First-principles data

Q: What does v2-sregTM give for HfMo3Se2Te6 in P3m1 (+2.4% uniaxial strain along [0001], other dimensions held)?
A: The density of states within about 0.4 eV of the Fermi energy is 0.257 states/eV per atom.

Q: What does PBEsol give for Ni5Co4FeMn2 in Pmm2 ((001) biaxial strain, ε∥ = +3%, ε⊥ = 0)?
A: The density of states within about 0.4 eV of the Fermi energy is 1.290 states/eV per atom, the spin polarisation in the vicinity of the Fermi level is -7.84 %, the largest atomic spin magnetic moment is 2.975 Bohr magnetons and the mean in-plane stress σ∥ (positive = tensile) is 11.05 GPa.

Q: What does HSE06+D3(BJ) give for SnV2HfS8 in P2/m (magnetic ordering: ferromagnetic)?
A: The density of states within about 0.4 eV of the Fermi energy is 0.110 states/eV per atom, the spin polarisation in the vicinity of the Fermi level is 43.13 % and the largest atomic spin magnetic moment is 1.184 Bohr magnetons.

Q: What does PBEsol give for VFeCo4S8 in R3m?
A: The density of states within about 0.4 eV of the Fermi energy is 0.714 states/eV per atom.

Task: estimate the PBEsol result for Cu2Ni9Fe in P4/mmm (uniaxial [001] strain of +2.4%, laterally clamped).
Answer: density of states within about 0.4 eV of the Fermi energy 1.210 states/eV per atom, spin polarisation in the vicinity of the Fermi level -50.54 %, largest atomic spin magnetic moment 2.751 Bohr magnetons, strain energy 5.213 meV atom⁻¹ and axial stress under uniaxial loading (tensile positive) 6.471 GPa

Task: estimate the HSE12s result for In5Te6 in C2/m.
Answer: density of states within about 0.4 eV of the Fermi energy 0.268 states/eV per atom

Task: estimate the PBEsol result for Ce2NOCl in P3m1 (ordered P3m1 structure with 100% unlike-atom pairs).
Answer: density of states within about 0.4 eV of the Fermi energy 2.411 states/eV per atom, spin polarisation in the vicinity of the Fermi level 72.73 % and largest atomic spin magnetic moment 0.787 Bohr magnetons

Task: estimate the r2SCAN result for Ni3Pt2CoSi6 in P4mm (uniaxial [110] strain of +1%, laterally clamped).
Answer: density of states within about 0.4 eV of the Fermi energy 0.255 states/eV per atom, strain energy 1.194 meV atom⁻¹ and axial stress under uniaxial loading (tensile positive) 3.133 GPa

Task: estimate the v2-sregTM result for Cu4Al in P213 (remark: doubtful).
Answer: density of states within about 0.4 eV of the Fermi energy 0.307 states/eV per atom

Task: estimate the rev-vdW-DF2 result for TiNb3SSe7 in P3m1.
Answer: density of states within about 0.4 eV of the Fermi energy 0.512 states/eV per atom

Q: What does r2SCAN give for CoIrZrMg in F-43m?
A: The density of states within about 0.4 eV of the Fermi energy is 0.405 states/eV per atom.

Task: estimate the PBEsol result for Y4Hf2As5P in Cm (+1.2% uniaxial strain along [010]).
Answer: density of states within about 0.4 eV of the Fermi energy 0.286 states/eV per atom, strain energy 1.275 meV atom⁻¹ and axial stress under uniaxial loading (tensile positive) 1.599 GPa

Q: What does BEEF-vdW give for LaAu2Sn in R-3m?
A: The density of states within about 0.4 eV of the Fermi energy is 0.419 states/eV per atom.

Q: What does PBEsol give for Co3RuNi4Si4 in P-1 (-2% biaxial strain in the (100) plane)?
A: The density of states within about 0.4 eV of the Fermi energy is 0.757 states/eV per atom, the strain energy is 9.027 meV atom⁻¹ and the mean in-plane stress σ∥ (positive = tensile) is -6.644 GPa.

Q: What does r²SCAN+D3(BJ) give for Mo3Nb2Se10 in Cm (1 GPa) (remark: doubtful: the average over energy may be far from the value at the Fermi level itself, and can even change the other way)?
A: The density of states within about 0.4 eV of the Fermi energy is 0.275 states/eV per atom.

Q: What does r2SCAN give for Ag6Ti2HfMg3 in Cmmm?
A: The density of states within about 0.4 eV of the Fermi energy is 0.566 states/eV per atom, the spin polarisation in the vicinity of the Fermi level is 19.02 % and the largest atomic spin magnetic moment is 1.108 Bohr magnetons.

Q: What does WC give for AuFe8 in Immm (magnetic ordering: ferromagnetic)?
A: The density of states within about 0.4 eV of the Fermi energy is 0.963 states/eV per atom, the spin polarisation in the vicinity of the Fermi level is -5.60 % and the largest atomic spin magnetic moment is 2.446 Bohr magnetons.

Task: estimate the HSE06 result for Sn2In4Ag2Au3Cu in Fmm2 (remark: doubtful).
Answer: density of states within about 0.4 eV of the Fermi energy 0.351 states/eV per atom

Q: What does BEEF-vdW give for Zr3HfSi8 in Cm (ordered Imm2 structure)?
A: The density of states within about 0.4 eV of the Fermi energy is 0.276 states/eV per atom.

Q: What does r2SCAN give for AlGaNAs in Pmm2 (Pmm2 order with 44% unlike pairs)?
A: The density of states within about 0.4 eV of the Fermi energy is 0.108 states/eV per atom.

Task: estimate the LDA result for Pd9Fe2Zr in P4/mmm.
Answer: density of states within about 0.4 eV of the Fermi energy 0.915 states/eV per atom, spin polarisation in the vicinity of the Fermi level -39.17 % and largest atomic spin magnetic moment 3.233 Bohr magnetons

Q: What does SCAN give for Ti5Co6Ni in Immm?
A: The density of states within about 0.4 eV of the Fermi energy is 0.733 states/eV per atom.

Q: What does r2SCAN give for Nb6PbS16 in Amm2 (4 GPa)?
A: The density of states within about 0.4 eV of the Fermi energy is 0.244 states/eV per atom.

Task: estimate the r²SCAN+D3(BJ)-ATM+SOC result for Ba3Sr3Ir3Al2Ga in Cm.
Answer: density of states within about 0.4 eV of the Fermi energy 0.764 states/eV per atom

Task: estimate the LDA result for Al3Ga3N4P2 in P3m1.
Answer: density of states within about 0.4 eV of the Fermi energy 0.063 states/eV per atom

Q: What does HSE06 give for Sn3ZrS7Te in P3m1 (uniaxial [1-100] strain of -1.6%)?
A: The density of states within about 0.4 eV of the Fermi energy is 0.124 states/eV per atom.

Task: estimate the PBEsol result for Nb12TiTa2 in I4/m (uniaxial [001] strain of -0.75%).
Answer: density of states within about 0.4 eV of the Fermi energy 1.404 states/eV per atom, strain energy 0.486 meV atom⁻¹ and axial stress under uniaxial loading (tensile positive) -1.202 GPa

Q: What does vdW-DF2 give for Sn2Ti2SSe7 in P3m1?
A: The density of states within about 0.4 eV of the Fermi energy is 0.511 states/eV per atom.

Q: What does r2SCAN give for VCrPt2 in P4/mmm (remark: doubtful: the run may have ended in a false, metastable or unconverged electronic or spin state)?
A: The density of states within about 0.4 eV of the Fermi energy is 0.978 states/eV per atom, the spin polarisation in the vicinity of the Fermi level is 31.11 % and the largest atomic spin magnetic moment is 3.098 Bohr magnetons.

Q: What does r2SCAN give for Au3RhKC6N6 in P312?
A: The density of states within about 0.4 eV of the Fermi energy is 0.175 states/eV per atom, the spin polarisation in the vicinity of the Fermi level is 93.09 % and the largest atomic spin magnetic moment is 0.719 Bohr magnetons.

Q: What does HISS give for CrMoSb4 in Cm (+2.4% biaxial strain parallel to (001))?
A: The density of states within about 0.4 eV of the Fermi energy is 0.298 states/eV per atom and the largest atomic spin magnetic moment is 3.759 Bohr magnetons.

Task: estimate the HSE06 result for ReMoNb2Se8 in P3m1 (-3% biaxial strain parallel to (0001)).
Answer: density of states within about 0.4 eV of the Fermi energy 0.464 states/eV per atom